Relaxed structures from a DFT study of interstitial Al at the Si core of the basal 30° Shockley partial in SiC (P63mc)

They can include metastable forms and reference structures, such as a clean host or a free molecule. Learned potentials proposed many of the starting structures, and made any amorphous part.

The defect in the dipole's cell (AlC448Si448, net moment 1 μB), relaxed in r2SCAN:
897
Lattice="19.1785 -20.1684 -0.681 18.2296 20.1684 0.7312 0 0 12.3107" pbc="T T T"
Si 11.865 0.264 0.038
C 19.046 -2.835 0.127
C 24.466 -2.814 0.136
Si 20.816 -2.203 0.087
C 15.384 -0.331 0.068
C 17.279 -17.958 0.207
Si 20.84 -17.333 0.207
C 20.891 -5.355 0.22
Si 19.098 -4.732 0.209
Si 15.476 -2.22 0.174
C 15.557 -15.436 0.291
C 20.89 -15.443 0.257
Si 19.117 -14.81 0.266
C 19.142 -12.915 0.293
C 24.503 -12.928 0.322
Si 15.586 -12.291 0.323
Si 20.927 -12.291 0.295
C 15.591 -10.407 0.32
C 20.932 -10.4 0.303
Si 17.367 -9.776 0.298
Si 22.714 -9.764 0.328
C 12.032 -7.896 0.348
C 17.357 -7.883 0.274
C 22.703 -7.861 0.318
Si 15.578 -7.264 0.289
Si 20.915 -7.247 0.275
C 15.554 -5.379 0.257
Si 13.775 -4.758 0.3
Si 24.488 -4.713 0.271
C 13.73 -2.865 0.263
Si 10.246 -2.32 0.331
Si 26.264 -2.194 0.333
C 13.807 -12.906 0.36
C 10.258 -10.394 0.419
C 26.289 -10.407 0.405
Si 12.037 -9.777 0.369
Si 10.253 -7.288 0.41
Si 26.286 -7.229 0.436
C 10.248 -5.417 0.415
C 26.286 -5.334 0.429
Si 28.075 -9.774 0.474
C 28.073 -7.867 0.512
Si 8.479 -4.787 0.493
C 8.486 -2.909 0.534
C 31.703 -5.365 0.644
Si 29.93 -4.721 0.615
Si 8.668 0.247 0.592
C 3.228 -2.847 0.678
Si 5.004 -2.223 0.657
C 30.051 -2.829 0.762
Si 31.823 -2.199 0.777
C 5.079 -0.328 0.755
Si 3.332 0.312 0.788
C 31.918 -0.3 0.882
Si 35.438 0.32 0.863
C 3.43 2.202 0.883
Si 7.052 2.787 0.944
Si 30.184 0.349 0.963
C 8.849 2.114 0.992
C 30.219 2.246 1.041
Si 33.748 2.844 0.976
C 7.092 4.685 1.004
Si 5.305 5.338 0.972
Si 28.49 2.965 1.132
C 28.494 4.822 1.149
Si 10.697 5.296 1.128
Si 32.022 5.373 1.069
C 10.691 7.21 1.136
Si 7.113 7.859 1.054
Si 26.714 5.419 1.216
C 26.711 7.295 1.215
Si 12.474 7.849 1.217
Si 28.49 7.902 1.161
C 12.47 9.747 1.235
Si 24.928 10.397 1.22
C 24.932 12.277 1.218
C 25.002 2.24 1.27
Si 12.52 2.785 1.348
Si 23.222 2.86 1.331
C 12.495 4.682 1.259
C 17.862 4.725 1.344
C 23.183 4.748 1.296
Si 16.074 5.348 1.321
Si 21.403 5.37 1.323
C 16.053 7.243 1.286
C 21.385 7.261 1.299
Si 17.828 7.874 1.302
Si 23.155 7.895 1.271
C 17.822 9.762 1.297
C 23.152 9.773 1.258
Si 14.255 10.384 1.275
Si 19.6 10.396 1.292
C 14.267 12.282 1.303
C 19.611 12.289 1.304
Si 12.488 12.912 1.279
Si 17.837 12.911 1.321
Si 23.163 12.906 1.269
C 23.179 14.789 1.304
Si 21.417 15.429 1.346
Si 25.08 0.337 1.373
C 14.335 2.188 1.41
C 19.696 2.215 1.393
Si 17.909 2.837 1.404
C 17.868 14.8 1.359
Si 16.099 15.434 1.371
C 16.16 17.33 1.444
Si 17.942 17.962 1.444
C 18.043 -0.323 1.541
C 23.34 -0.303 1.462
Si 19.788 0.32 1.489
C 18.018 19.858 1.515
Si 18.128 -2.213 1.649
Si 23.496 -2.191 1.626
Si 14.443 0.297 1.584
C 19.939 -17.96 1.733
C 16.376 -2.849 1.708
C 21.719 -2.825 1.65
C 12.655 -0.353 1.684
Si 18.174 -17.329 1.753
C 18.219 -15.44 1.801
Si 16.45 -14.807 1.829
Si 21.795 -14.816 1.805
C 21.82 -12.918 1.833
Si 18.253 -12.292 1.835
C 18.258 -10.405 1.837
Si 20.037 -9.771 1.836
C 14.691 -7.884 1.837
C 20.025 -7.876 1.814
Si 18.242 -7.257 1.804
C 18.215 -5.369 1.758
C 23.577 -5.34 1.808
Si 16.431 -4.742 1.775
Si 21.776 -4.724 1.753
Si 12.819 -2.236 1.796
C 16.472 -12.914 1.854
Si 12.926 -12.277 1.908
Si 23.607 -12.295 1.857
C 12.928 -10.4 1.9
C 23.609 -10.399 1.875
Si 14.702 -9.774 1.861
Si 25.394 -9.763 1.936
Si 12.911 -7.269 1.875
Si 23.595 -7.236 1.865
C 12.889 -5.383 1.857
Si 11.11 -4.761 1.937
C 11.061 -2.834 1.944
Si 9.366 -9.777 1.967
C 9.363 -7.902 1.955
C 25.385 -7.856 1.958
Si 7.591 -7.279 2.017
C 7.6 -5.403 2.043
Si 27.196 -4.667 1.976
C 27.219 -2.734 1.962
Si 28.97 -7.23 2.071
C 28.984 -5.325 2.109
Si 5.842 -4.752 2.108
Si 7.666 -2.26 2.117
Si 32.601 -4.728 2.209
C 5.88 -2.858 2.169
Si 2.36 -2.21 2.231
Si 29.072 -2.165 2.24
C 7.829 -0.368 2.196
C 32.675 -2.831 2.307
Si 34.462 -2.204 2.315
C 2.43 -0.315 2.306
Si 0.679 0.318 2.334
Si 6.029 0.287 2.283
Si 27.635 0.547 2.343
C 34.544 -0.307 2.397
Si 32.787 0.329 2.438
Si 4.348 2.82 2.439
C 29.278 -0.29 2.489
C 6.129 2.174 2.452
C 32.857 2.22 2.514
C 4.397 4.713 2.496
Si 9.78 2.727 2.621
Si 31.104 2.864 2.578
C 9.791 4.645 2.631
C 31.131 4.752 2.616
Si 8.001 5.31 2.568
C 8.009 7.222 2.598
C 27.617 2.37 2.69
Si 29.375 5.418 2.682
C 29.378 7.294 2.692
Si 9.794 7.849 2.667
C 9.79 9.753 2.702
C 25.817 9.775 2.749
Si 25.849 2.931 2.779
C 25.828 4.799 2.768
Si 13.393 5.328 2.8
Si 24.053 5.4 2.819
C 13.376 7.228 2.769
C 18.72 7.254 2.845
C 24.043 7.283 2.806
Si 15.155 7.864 2.815
Si 20.493 7.884 2.837
Si 25.819 7.903 2.762
C 15.148 9.755 2.819
C 20.489 9.769 2.827
Si 11.573 10.389 2.766
Si 16.93 10.391 2.835
Si 22.265 10.401 2.804
C 11.576 12.296 2.802
C 22.273 12.288 2.81
Si 20.502 12.912 2.844
C 26.029 -0.24 2.942
C 11.605 2.135 2.892
C 22.342 2.234 2.883
Si 15.233 2.823 2.937
Si 20.564 2.85 2.917
C 15.188 4.712 2.861
C 20.522 4.737 2.872
Si 18.74 5.361 2.876
C 16.941 12.287 2.855
Si 15.162 12.911 2.852
C 15.195 14.803 2.895
C 20.527 14.798 2.88
Si 18.762 15.433 2.906
C 20.671 -0.311 3.039
Si 22.415 0.339 2.977
C 17.03 2.205 2.953
C 18.812 17.327 2.97
Si 20.762 -2.202 3.148
C 15.392 -0.336 3.111
Si 17.136 0.309 3.059
C 19.01 -2.838 3.196
C 24.417 -2.789 3.212
Si 15.476 -2.225 3.236
C 17.279 -17.957 3.285
Si 20.842 -17.333 3.283
C 20.892 -15.443 3.335
Si 19.117 -14.81 3.344
C 17.357 -7.883 3.35
C 15.555 -5.379 3.33
C 20.88 -5.362 3.294
Si 19.088 -4.733 3.283
Si 24.468 -4.696 3.349
C 13.731 -2.87 3.319
Si 26.205 -2.102 3.335
Si 11.787 0.254 3.287
C 15.557 -15.434 3.368
C 13.808 -12.903 3.437
C 19.142 -12.915 3.371
C 24.501 -12.923 3.4
Si 15.587 -12.29 3.399
Si 20.926 -12.292 3.372
C 15.592 -10.406 3.395
C 20.93 -10.402 3.38
Si 12.037 -9.776 3.445
Si 17.368 -9.775 3.374
Si 22.712 -9.768 3.405
C 12.033 -7.895 3.426
C 22.698 -7.87 3.394
Si 15.579 -7.264 3.365
Si 20.911 -7.251 3.351
Si 13.776 -4.761 3.372
C 10.258 -10.391 3.497
C 26.289 -10.402 3.484
Si 10.253 -7.289 3.479
Si 26.283 -7.206 3.51
C 10.247 -5.419 3.486
C 26.277 -5.293 3.499
Si 28.072 -9.765 3.552
C 28.066 -7.853 3.591
Si 8.477 -4.793 3.582
C 8.473 -2.92 3.646
Si 10.226 -2.318 3.593
C 31.677 -5.349 3.72
Si 29.893 -4.697 3.689
Si 5.006 -2.222 3.726
C 3.23 -2.846 3.75
C 29.928 -2.801 3.796
Si 31.758 -2.19 3.839
C 5.089 -0.328 3.799
Si 3.337 0.312 3.845
Si 8.593 0.262 3.842
Si 35.44 0.321 3.941
C 31.871 -0.294 3.965
Si 30.111 0.351 4.031
C 3.433 2.202 3.958
Si 7.038 2.803 4.03
C 8.813 2.138 4.088
C 30.207 2.241 4.116
Si 33.749 2.846 4.053
C 7.083 4.695 4.084
Si 5.302 5.344 4.051
Si 32.023 5.376 4.147
Si 7.112 7.862 4.132
C 10.216 -0.509 4.155
Si 28.476 2.933 4.212
C 28.488 4.806 4.229
Si 10.699 5.298 4.203
C 10.691 7.212 4.213
Si 28.489 7.906 4.239
C 24.97 2.312 4.328
C 12.501 4.687 4.33
Si 26.714 5.42 4.294
C 26.71 7.297 4.294
Si 12.474 7.852 4.294
Si 23.152 7.898 4.348
C 12.467 9.753 4.312
C 23.152 9.776 4.336
Si 24.929 10.398 4.297
C 24.933 12.279 4.295
Si 23.163 12.907 4.344
Si 25.044 0.443 4.387
Si 12.534 2.795 4.42
Si 23.201 2.889 4.4
C 17.859 4.724 4.423
C 23.17 4.768 4.372
Si 16.072 5.347 4.4
Si 21.395 5.38 4.399
C 16.052 7.243 4.364
C 21.381 7.269 4.377
Si 17.827 7.875 4.38
C 17.821 9.763 4.374
Si 14.251 10.389 4.353
Si 19.6 10.397 4.37
C 14.258 12.29 4.381
C 19.611 12.29 4.382
Si 12.475 12.923 4.357
Si 17.836 12.912 4.398
C 17.866 14.801 4.436
C 23.18 14.79 4.377
Si 16.097 15.435 4.447
Si 21.418 15.429 4.421
C 23.312 -0.279 4.508
C 14.353 2.19 4.482
C 19.693 2.217 4.473
Si 17.906 2.835 4.483
C 16.16 17.33 4.518
Si 17.942 17.962 4.521
Si 23.377 -2.179 4.638
C 18.022 -0.321 4.623
Si 14.53 0.296 4.646
Si 19.773 0.322 4.568
C 18.019 19.858 4.594
C 21.636 -2.825 4.694
Si 18.111 -2.212 4.728
C 12.842 -0.369 4.74
C 19.941 -17.96 4.811
Si 18.175 -17.33 4.83
C 18.209 -5.368 4.837
Si 21.757 -4.722 4.822
C 16.359 -2.846 4.788
C 18.22 -15.44 4.879
Si 16.45 -14.806 4.907
Si 21.792 -14.811 4.883
C 16.472 -12.913 4.932
C 21.819 -12.914 4.911
Si 18.252 -12.292 4.913
Si 23.608 -12.292 4.936
C 18.257 -10.404 4.914
Si 14.707 -9.779 4.939
Si 20.036 -9.772 4.914
C 14.703 -7.896 4.915
C 20.022 -7.876 4.893
Si 18.239 -7.257 4.882
Si 23.588 -7.238 4.936
C 12.924 -5.421 4.934
C 23.56 -5.352 4.872
Si 16.424 -4.74 4.854
Si 12.867 -2.263 4.87
Si 12.926 -12.276 4.985
C 12.929 -10.398 4.978
C 23.611 -10.395 4.954
Si 9.367 -9.773 5.045
Si 25.396 -9.752 5.015
C 9.366 -7.894 5.034
C 25.387 -7.834 5.037
Si 12.929 -7.289 4.953
Si 11.151 -4.84 5.011
C 11.163 -3.011 5.014
C 27.14 -2.694 5.017
Si 7.59 -7.28 5.097
C 7.592 -5.408 5.123
Si 27.166 -4.629 5.07
Si 28.96 -7.214 5.152
C 28.963 -5.305 5.19
Si 5.833 -4.758 5.186
C 5.848 -2.872 5.249
Si 7.604 -2.252 5.2
Si 32.594 -4.726 5.279
Si 2.367 -2.21 5.308
Si 29 -2.142 5.332
C 7.617 -0.359 5.297
C 32.657 -2.83 5.355
Si 34.452 -2.203 5.378
C 2.449 -0.314 5.382
Si 0.687 0.317 5.41
Si 5.932 0.303 5.375
C 29.167 -0.259 5.541
C 34.541 -0.307 5.464
Si 32.787 0.329 5.498
C 6.104 2.188 5.532
Si 4.337 2.832 5.519
C 32.855 2.22 5.586
Si 31.102 2.865 5.644
C 4.391 4.721 5.574
Si 8.003 5.312 5.645
Si 9.799 2.74 5.689
C 9.797 4.653 5.708
C 31.13 4.753 5.689
C 8.009 7.223 5.676
Si 9.794 7.852 5.745
C 27.584 2.382 5.755
C 25.819 4.809 5.85
Si 29.375 5.421 5.751
C 13.375 7.227 5.847
C 29.378 7.296 5.767
Si 25.818 7.904 5.84
C 9.788 9.759 5.779
C 25.818 9.778 5.827
Si 11.57 10.395 5.843
C 10.244 -0.518 5.895
C 25.865 -0.143 5.909
Si 25.827 2.945 5.852
C 15.187 4.711 5.942
Si 13.391 5.325 5.881
Si 24.046 5.407 5.898
C 18.72 7.255 5.923
C 24.041 7.288 5.884
Si 15.154 7.864 5.892
Si 20.492 7.886 5.915
C 15.147 9.756 5.895
C 20.489 9.77 5.905
Si 16.929 10.392 5.913
Si 22.265 10.402 5.882
C 11.569 12.305 5.881
C 16.939 12.288 5.931
C 22.274 12.29 5.888
Si 15.16 12.913 5.928
Si 20.502 12.913 5.921
Si 22.417 0.347 6.043
C 11.636 2.153 5.951
C 17.029 2.205 6.037
C 22.345 2.241 5.964
Si 15.23 2.822 6.018
Si 20.564 2.852 5.997
C 20.521 4.739 5.95
Si 18.74 5.362 5.954
C 15.191 14.805 5.968
C 20.528 14.8 5.957
Si 18.762 15.434 5.983
C 18.815 17.329 6.046
C 20.674 -0.31 6.118
Si 27.574 0.559 6.093
C 24.195 -2.821 6.166
Si 20.748 -2.201 6.225
Si 25.862 -1.977 6.16
C 15.386 -0.332 6.225
Si 11.866 0.264 6.193
Si 17.134 0.31 6.161
C 19.002 -2.837 6.277
Si 15.478 -2.221 6.331
C 17.277 -17.958 6.361
Si 20.841 -17.332 6.362
C 15.556 -15.436 6.445
C 20.891 -15.442 6.413
Si 19.117 -14.81 6.422
C 19.142 -12.915 6.448
C 17.358 -7.881 6.43
Si 15.579 -7.263 6.445
Si 20.91 -7.25 6.429
C 15.555 -5.378 6.414
C 20.877 -5.359 6.373
Si 19.085 -4.732 6.362
Si 24.433 -4.694 6.408
C 13.732 -2.865 6.42
C 13.807 -12.906 6.515
C 24.503 -12.925 6.478
Si 15.586 -12.29 6.479
Si 20.926 -12.291 6.45
C 15.592 -10.406 6.476
C 20.93 -10.401 6.458
Si 12.037 -9.777 6.525
Si 17.368 -9.775 6.453
Si 22.711 -9.765 6.483
C 12.033 -7.895 6.504
C 22.697 -7.867 6.472
Si 13.776 -4.758 6.457
Si 10.248 -2.32 6.487
C 10.258 -10.393 6.575
C 26.289 -10.4 6.56
Si 28.07 -9.76 6.63
Si 10.253 -7.288 6.566
Si 26.282 -7.177 6.599
C 10.249 -5.416 6.571
C 26.273 -5.235 6.608
Si 8.48 -4.787 6.649
C 28.064 -7.843 6.672
C 8.487 -2.908 6.69
Si 8.668 0.247 6.748
C 31.687 -5.353 6.795
Si 29.906 -4.7 6.761
C 3.229 -2.847 6.834
C 29.966 -2.804 6.845
Si 5.004 -2.223 6.812
Si 31.779 -2.196 6.898
C 5.079 -0.328 6.911
Si 3.332 0.312 6.943
C 31.896 -0.298 7.021
Si 35.434 0.32 7.014
C 3.43 2.203 7.039
Si 30.159 0.348 7.078
C 8.849 2.114 7.147
Si 7.052 2.788 7.1
Si 33.746 2.844 7.128
Si 5.305 5.339 7.128
C 30.206 2.246 7.182
C 7.091 4.685 7.16
Si 32.02 5.373 7.224
Si 7.113 7.864 7.209
Si 28.482 2.974 7.275
C 28.491 4.827 7.304
Si 10.697 5.298 7.283
C 10.691 7.212 7.291
Si 28.489 7.903 7.318
C 24.976 2.294 7.427
C 12.496 4.682 7.414
Si 26.71 5.422 7.374
C 16.053 7.244 7.44
C 26.709 7.297 7.373
Si 12.474 7.852 7.37
Si 23.153 7.897 7.428
C 12.468 9.751 7.386
C 23.151 9.775 7.415
Si 14.253 10.388 7.43
Si 19.6 10.397 7.448
Si 24.928 10.397 7.376
C 24.932 12.278 7.374
Si 12.48 12.921 7.435
Si 23.163 12.906 7.424
Si 25.014 0.422 7.477
Si 12.521 2.785 7.504
Si 23.202 2.884 7.488
C 17.862 4.725 7.501
C 23.173 4.764 7.452
Si 16.074 5.348 7.477
Si 21.396 5.378 7.478
C 21.382 7.267 7.454
Si 17.828 7.875 7.457
C 17.822 9.763 7.451
C 14.261 12.288 7.457
C 19.61 12.29 7.459
Si 17.835 12.913 7.475
C 17.865 14.802 7.512
C 23.18 14.789 7.459
Si 16.095 15.435 7.521
Si 21.418 15.429 7.501
C 23.303 -0.291 7.606
C 14.337 2.188 7.566
C 19.699 2.217 7.554
Si 17.91 2.837 7.562
C 16.152 17.331 7.586
Si 17.938 17.962 7.593
Si 23.341 -2.192 7.709
C 18.045 -0.322 7.705
Si 14.445 0.297 7.741
Si 19.789 0.322 7.654
C 18.015 19.858 7.668
C 21.621 -2.832 7.79
Si 18.128 -2.212 7.817
C 12.658 -0.353 7.84
C 19.937 -17.96 7.888
Si 18.173 -17.33 7.907
C 18.215 -5.366 7.92
Si 16.431 -4.741 7.934
Si 21.753 -4.727 7.907
C 16.377 -2.848 7.872
C 18.219 -15.441 7.956
Si 16.45 -14.807 7.983
Si 21.795 -14.815 7.96
C 16.472 -12.915 8.009
C 21.82 -12.916 7.988
Si 18.253 -12.292 7.991
Si 23.608 -12.292 8.013
C 18.259 -10.404 7.992
C 23.61 -10.395 8.031
Si 14.702 -9.774 8.017
Si 20.037 -9.77 7.992
C 14.692 -7.884 7.993
C 20.025 -7.874 7.973
Si 12.912 -7.269 8.031
Si 18.242 -7.255 7.962
Si 23.588 -7.234 8.015
C 12.891 -5.382 8.013
C 23.558 -5.342 7.955
Si 12.822 -2.236 7.953
Si 12.925 -12.278 8.064
C 12.927 -10.401 8.056
Si 9.365 -9.777 8.123
Si 25.394 -9.754 8.088
C 9.363 -7.902 8.111
C 25.384 -7.84 8.11
Si 11.111 -4.76 8.093
C 11.063 -2.834 8.101
Si 7.591 -7.279 8.173
Si 28.983 -7.233 8.232
C 7.6 -5.404 8.198
Si 27.26 -4.646 8.23
C 29.021 -5.344 8.274
Si 5.842 -4.752 8.263
C 5.88 -2.858 8.324
Si 7.666 -2.26 8.273
Si 32.603 -4.728 8.357
C 32.667 -2.829 8.432
Si 2.358 -2.21 8.384
Si 29.173 -2.185 8.449
Si 25.848 -2.056 8.385
C 7.828 -0.368 8.351
Si 6.029 0.287 8.438
Si 27.66 0.559 8.426
C 27.471 -2.833 8.525
Si 34.457 -2.204 8.454
C 2.428 -0.315 8.46
C 34.539 -0.308 8.544
Si 0.677 0.318 8.487
C 29.296 -0.283 8.637
Si 32.781 0.327 8.584
C 6.128 2.174 8.607
Si 4.348 2.82 8.594
C 32.852 2.218 8.663
Si 31.099 2.858 8.726
C 4.397 4.713 8.651
Si 8.001 5.311 8.723
C 27.617 2.36 8.838
Si 9.78 2.727 8.776
C 9.791 4.646 8.786
C 31.128 4.747 8.768
Si 29.373 5.414 8.838
C 8.009 7.223 8.752
C 29.377 7.292 8.849
Si 9.794 7.851 8.82
Si 25.85 2.92 8.945
C 25.828 4.79 8.931
C 13.376 7.228 8.922
Si 25.819 7.901 8.92
C 9.79 9.756 8.854
C 25.817 9.774 8.906
Si 11.576 10.387 8.921
C 26.027 -0.239 9.029
C 11.605 2.135 9.046
C 22.351 2.23 9.048
C 15.188 4.712 9.017
C 20.525 4.735 9.029
Si 13.393 5.328 8.955
Si 18.742 5.36 9.033
Si 24.053 5.397 8.977
C 18.721 7.253 9.001
C 24.044 7.28 8.962
Si 15.155 7.863 8.969
Si 20.493 7.883 8.994
C 15.149 9.755 8.971
C 20.489 9.768 8.983
Si 16.93 10.391 8.99
Si 22.265 10.4 8.96
C 11.584 12.289 8.959
C 16.942 12.287 9.009
C 22.273 12.288 8.966
Si 15.164 12.911 9.006
Si 20.501 12.912 8.999
C 15.197 14.802 9.045
C 20.525 14.799 9.035
Si 22.431 0.336 9.147
C 17.032 2.205 9.111
Si 15.234 2.823 9.093
Si 20.569 2.848 9.079
Si 18.76 15.433 9.06
C 18.808 17.327 9.121
C 24.36 -2.805 9.239
C 20.687 -0.311 9.21
Si 17.139 0.31 9.221
Si 20.785 -2.2 9.337
C 15.395 -0.336 9.27
C 17.277 -17.958 9.438
Si 20.841 -17.334 9.438
Si 19.092 -4.731 9.448
C 19.027 -2.835 9.375
Si 15.48 -2.224 9.399
Si 11.786 0.254 9.442
C 15.556 -15.436 9.522
C 20.891 -15.443 9.49
Si 19.117 -14.811 9.499
C 19.142 -12.915 9.526
Si 20.927 -12.291 9.528
C 20.931 -10.4 9.536
Si 17.368 -9.775 9.53
C 17.358 -7.882 9.507
Si 15.579 -7.264 9.522
Si 20.912 -7.247 9.511
C 15.556 -5.379 9.489
C 20.883 -5.355 9.461
Si 13.777 -4.76 9.529
Si 24.482 -4.702 9.479
C 13.734 -2.869 9.478
C 13.808 -12.907 9.592
C 24.501 -12.924 9.555
Si 15.587 -12.291 9.555
C 15.592 -10.407 9.551
C 26.289 -10.404 9.635
Si 12.037 -9.778 9.6
Si 22.713 -9.764 9.562
C 12.032 -7.896 9.581
C 22.7 -7.863 9.553
Si 10.253 -7.29 9.634
C 10.247 -5.419 9.641
C 10.257 -10.393 9.653
Si 28.074 -9.77 9.707
C 28.073 -7.862 9.747
Si 26.285 -7.214 9.673
C 26.284 -5.314 9.68
Si 8.476 -4.793 9.737
Si 10.225 -2.318 9.748
C 8.473 -2.92 9.801
C 31.712 -5.367 9.878
Si 29.942 -4.716 9.852
C 3.228 -2.846 9.905
Si 5.005 -2.223 9.881
C 30.069 -2.824 9.981
Si 31.826 -2.196 10.006
C 5.088 -0.328 9.954
Si 3.336 0.311 10
Si 8.593 0.262 9.997
Al 27.269 -1.575 10.133
C 31.895 -0.296 10.122
Si 35.438 0.319 10.093
C 3.433 2.201 10.113
Si 30.135 0.345 10.195
C 8.813 2.138 10.243
Si 7.038 2.803 10.185
Si 33.747 2.844 10.206
C 7.083 4.695 10.239
Si 5.301 5.344 10.206
C 10.215 -0.509 10.31
C 30.215 2.236 10.273
Si 32.022 5.372 10.301
Si 7.112 7.861 10.285
Si 28.483 2.915 10.369
C 28.488 4.792 10.385
Si 10.699 5.297 10.357
C 10.691 7.21 10.366
Si 12.475 7.848 10.448
Si 28.489 7.903 10.395
C 25.006 2.243 10.504
C 12.501 4.687 10.485
C 23.185 4.747 10.53
Si 26.716 5.41 10.453
C 16.052 7.242 10.518
C 21.386 7.261 10.532
C 26.711 7.29 10.45
Si 17.828 7.873 10.535
Si 23.155 7.894 10.505
C 12.472 9.745 10.465
C 17.822 9.761 10.529
C 23.152 9.773 10.492
Si 14.256 10.383 10.508
Si 19.6 10.396 10.526
Si 24.928 10.398 10.452
C 14.27 12.281 10.536
C 19.611 12.289 10.537
C 24.932 12.279 10.45
Si 12.492 12.911 10.513
Si 23.163 12.907 10.5
C 23.179 14.79 10.532
Si 25.101 0.352 10.598
C 14.352 2.19 10.637
C 19.697 2.214 10.633
Si 12.533 2.795 10.575
Si 17.908 2.834 10.64
Si 23.225 2.86 10.565
C 17.861 4.723 10.579
Si 16.073 5.346 10.555
Si 21.404 5.37 10.556
Si 17.837 12.911 10.553
C 17.867 14.8 10.591
Si 16.098 15.434 10.6
Si 21.417 15.429 10.576
C 23.365 -0.3 10.681
Si 19.785 0.32 10.734
C 16.155 17.33 10.666
Si 17.939 17.961 10.672
C 18.017 19.857 10.747
Si 23.541 -2.184 10.833
C 18.03 -0.321 10.784
Si 14.528 0.297 10.802
C 21.749 -2.819 10.878
Si 18.127 -2.21 10.897
C 12.841 -0.368 10.895
C 19.94 -17.961 10.965
Si 18.174 -17.331 10.985
C 18.219 -15.441 11.034
Si 21.792 -14.812 11.038
Si 18.241 -7.256 11.04
C 18.212 -5.367 10.998
C 23.584 -5.328 11.033
Si 16.427 -4.74 11.013
Si 21.784 -4.718 10.985
C 16.37 -2.844 10.95
Si 12.865 -2.263 11.026
Si 16.45 -14.808 11.062
C 16.472 -12.914 11.087
C 21.818 -12.915 11.066
Si 12.926 -12.278 11.14
Si 18.253 -12.292 11.068
Si 23.607 -12.295 11.091
C 12.928 -10.4 11.133
C 18.258 -10.404 11.07
C 23.609 -10.399 11.109
Si 14.706 -9.78 11.094
Si 20.037 -9.77 11.07
C 14.702 -7.897 11.071
C 20.024 -7.874 11.051
Si 12.928 -7.289 11.108
Si 23.599 -7.231 11.094
C 12.923 -5.422 11.09
Si 9.367 -9.774 11.2
Si 25.394 -9.765 11.168
C 9.366 -7.894 11.189
C 25.385 -7.859 11.189
Si 11.151 -4.84 11.166
Si 27.24 -4.696 11.245
C 11.162 -3.011 11.169
Si 7.59 -7.28 11.252
Si 28.987 -7.246 11.306
C 7.592 -5.408 11.278
C 29.021 -5.36 11.345
Si 5.832 -4.758 11.341
Si 32.614 -4.732 11.44
C 5.847 -2.872 11.403
Si 7.603 -2.252 11.355
C 27.435 -2.885 11.48
C 32.695 -2.835 11.534
Si 2.365 -2.21 11.462
Si 34.472 -2.205 11.543
C 7.616 -0.359 11.452
C 2.447 -0.314 11.537
Si 5.932 0.303 11.53
Si 29.191 -2.21 11.565
C 34.551 -0.308 11.624
Si 0.686 0.316 11.565
C 29.234 -0.283 11.735
Si 32.798 0.329 11.659
C 6.104 2.188 11.687
C 32.859 2.219 11.744
Si 4.337 2.832 11.674
C 4.39 4.72 11.729
Si 9.799 2.74 11.844
Si 31.106 2.862 11.805
C 31.132 4.749 11.846
Si 8.003 5.311 11.8
C 8.009 7.221 11.83
C 27.607 2.351 11.918
C 9.797 4.652 11.863
Si 29.376 5.415 11.906
C 29.379 7.292 11.922
Si 9.795 7.847 11.899
C 9.792 9.75 11.933
C 10.242 -0.518 12.049
Si 25.85 2.913 12.02
C 25.827 4.785 12.007
Si 13.391 5.324 12.036
C 13.375 7.225 12.002
C 24.045 7.278 12.04
Si 15.154 7.861 12.048
Si 25.82 7.902 11.995
C 25.818 9.776 11.982
Si 11.579 10.382 11.998
Si 22.265 10.4 12.037
C 11.589 12.282 12.035
C 22.274 12.289 12.043
C 25.999 -0.333 12.127
C 11.636 2.153 12.106
C 22.358 2.222 12.121
C 15.186 4.711 12.097
C 20.528 4.732 12.106
Si 18.744 5.358 12.109
Si 24.055 5.394 12.055
C 18.722 7.252 12.078
Si 20.495 7.881 12.071
C 15.149 9.752 12.051
C 20.489 9.767 12.06
Si 16.931 10.39 12.068
C 16.944 12.285 12.088
Si 15.167 12.908 12.085
Si 20.502 12.913 12.077
C 15.204 14.799 12.127
C 20.527 14.799 12.113
Si 18.761 15.434 12.139
Si 22.452 0.327 12.216
C 17.027 2.205 12.191
Si 15.229 2.822 12.173
Si 20.574 2.844 12.154
C 18.812 17.329 12.201
C 20.7 -0.314 12.277
Si 17.132 0.311 12.315
Si 27.634 0.533 12.297
